Computed values

compound  space group  functional  remark  ΔEf [eV per atom]  lab value
AlBPSb  R3m  PET-OMAD-S (machine-learned potential)  -  -0.1  -
SnGe2SiO8  P3  DFT-PBEsol  doubtful: it includes the strain energy of another functional's geometry  -1.8  -
TaTi2C2Si  P-6m2  DFT-r2SCAN  -  -0.9  -
BaLa2ZrO6  P2_1/c  DFT-r2SCAN  doubtful: it includes the strain energy of another functional's geometry  -3.5  -
Li2GeWS6  R3  DFT-PBEsol  -  -0.6  -
InAl2Sb2As  P3m1  revPBE+D3(BJ)  -  -0.1  -
TaWS2Se2  P3m1  DFT-PBE  doubtful: it includes the strain energy of another functional's geometry  -0.8  -
tetragonal LaVO4  I4_1/amd  PBE+U  -  -3.2  -
Ru3Ag  Cmmm  DFT-PBE  doubtful: it includes the strain energy of another functional's geometry  0.6  -
HfWO5  Pmm2  DFT (LDA)  doubtful: it includes the strain energy of another functional's geometry  -2.9  -
Na2In2S3  C2/m  DFT-PBE  -  -0.8  -
Sr4Bi2PN  Amm2  PET-MAD-S 1.6 (machine-learned potential)  -  -0.9  -
ordered LuIn1.5Ga1.5  Pmm2  WC  -  -0.4  -
AlNbAs2Cl2  P2/m  PBE+D3(BJ)  -  -0.5  -
Pb2TeO5  C2/c  SevenNet-0 (machine-learned potential)  -  -1.2  -
Pb2ZrSnO6  I4mm  PW91  doubtful: it includes the strain energy of another functional's geometry  -2.0  -
Ge3Sn  P21/m  PET-OMAD-S (machine-learned potential)  -  0.1  -
wurtzite InSb  P6_3mc  SCAN  doubtful: it includes the strain energy of another functional's geometry  -0.2  InSb (cubic, F-43m): formation enthalpy = -30.5 kJ/mol (298 K)
HfSiGeO6  P2  DFT (LDA)  -  -2.8  -
Ba3P  P6_3/mcm  AM05  -  -0.5  -
ZrGeO4  Cmmm  TPSS  -  -2.5  -
ordered InP0.6Sb0.4  R3m  PET-MAD-S 1.6+D3(BJ) (machine-learned potential)  -  -0.2  -
double perovskite Sr2InTaO6  -  DFT-r2SCAN  -  -3.0  -
PbBi4Te7  P-3m1  PBE+D3  doubtful: it includes the strain energy of another functional's geometry  -0.3  formation enthalpy = -223 kJ/mol